Computed values

compound & system & method & remark & bond length averaged over cation layer 7 counting inward from the face toward which the polarization points [angstrom] & bond length averaged over cation layer 8 counting inward from the face toward which the polarization points [angstrom] \\
\hline
polar o-phase (Pca21) HfO$_2$ (011) film with 8 layers of metal ions and vacuum on both sides & polar axis: c, cell area: 37 Å², adsorbed H$_2$O: 1 per face, H⁺ moved from positive to negative face: 1 & r²SCAN+rVV10 & not checked against measurements & 2.133 & 2.085 \\